Simulation summary

crystal & case & method & remark & vertical charge transition level above the VBM of amorphous InGa3Zn2O8 (charge +2 → +3) [eV] & E_relax after vertical transition (+2 → +3) [eV] & ΔQ (+3/+2) [amu^½ Å] \\
\hline
W_Ga near the a-HfO2/a-InGa3Zn2O8 interface & 4-coordinated site (all O) in amorphous InGa3Zn2O8, 0.9 Å away from interface 2 & HSE06 & one site in one model; the glass itself may hold the carrier; includes a wider rearrangement of the stack; not converged with the cell's size; includes rebonding & 1.44 & 1.36 & 17.8 \\